Crystal & Symmetry & Case & Method & Remark & Result \\
\hline
Pt2NiGa & P4/mmm & +2.25% shear strain between [001] and [100] & HSE & doubtful: the cells may be in different spin or electronic states, so their differences needn't come from the stated change & density of states within about 0.2 eV of the Fermi energy 0.248 states/eV per atom; spin polarisation in the vicinity of the Fermi level -31.67 %; largest atomic spin magnetic moment 0.970 μ_B; energy relative to the unstrained structure -23.46 meV per atom \\
TaAl4 & I4/m & - & HISS+SOC & - & cell volume per atom 16 A^3/atom \\